Computed values

Calculations on trigonal yttrium scandium gold germanide (YScAu2Ge2) in No. 156 ((0001) biaxial strain, ε = -0.8%) with HSE06 yield an E_strain of 2.111 meV atom⁻¹ and an average in-plane normal stress (+ tensile, − compressive) of -2.120 GPa.
Calculations on monoclinic ScBrI2 in No. 8 with BEEF-vdW (remark: doubtful) yield an electron effective mass of 3.22 m_e.